Simulation summary

ZnCr2Se4 (Fd-3m), (100) surface, ending in half a plane of Zn over 2 Se by r2SCAN → mean surface energy γ 0.68 J/m2, filled surface-state level above E$_v$ 0.61 eV, mean tensile surface stress averaged over in-plane directions 0.0 N/m
tetragonal Mg$_2$CdZnS$_4$ (I-42m, no. 121), Li incorporated on the Mg sublattice by r2SCAN with HSE06 band edges → no. of unpaired e⁻ (charge +1) 0.00, no. of unpaired e⁻ (charge 0) 1, no. of unpaired e⁻ (charge -1) 0.00